Simulation summary

Compound & Symmetry & Theory & Formation energy per atom [eV/atom] \\
\hline
Ag5CdAl2 & Pmm2 & r2SCAN meta-GGA & -0.03 \\